Simulation summary

LuCsS2 (11-20) surface (space group No. 166), 7.9 Å film
functional: optB86b-vdW
electron affinity: 2.07 eV